Calculated properties

C3GaV4 [P63/mmc]; r2SCAN meta-GGA; crystal density 6.22 g/cm3; energy above the lowest-energy combination of other phases -3 meV atom⁻¹; E_coh 6.15 eV per atom; total DOS at the Fermi energy 0.36 per eV per atom
Al4GdLi [F-43m]; r2SCAN meta-GGA; crystal density 3.86 g/cm3; energy above the lowest-energy combination of other phases 87 meV atom⁻¹; E_coh 3.61 eV per atom; total DOS at the Fermi energy 0.42 per eV per atom
N2SiSr [I-42d]; r2SCAN+rVV10; crystal density 4.58 g/cm3; energy above the lowest-energy combination of other phases 52 meV atom⁻¹; E_coh 5.49 eV per atom
NaCl-type CaTe; r2SCAN+rVV10; crystal density 4.35 g/cm3; E_coh 4.29 eV per atom; vs experiment: density = 4.33 g/cm³ (B1), cohesive energy = 662 kJ/mol (heats of formation)
Cl6Cs2CuFe [I4/mmm]; r2SCAN+rVV10; crystal density 4.03 g/cm3; E_coh 3.45 eV per atom
NaO4PbV [P-1]; r2SCAN meta-GGA; crystal density 5.61 g/cm3; energy above the lowest-energy combination of other phases -2 meV atom⁻¹; E_coh 5.04 eV per atom
Mn4CoB2P [I4/mcm]; r2SCAN meta-GGA; crystal density 6.77 g/cm3; E_coh 4.65 eV per atom; total DOS at the Fermi energy 0.32 per eV per atom
Co3O12Si4 [C2/m]; r2SCAN+U; crystal density 3.61 g/cm3; energy above the lowest-energy combination of other phases 72 meV atom⁻¹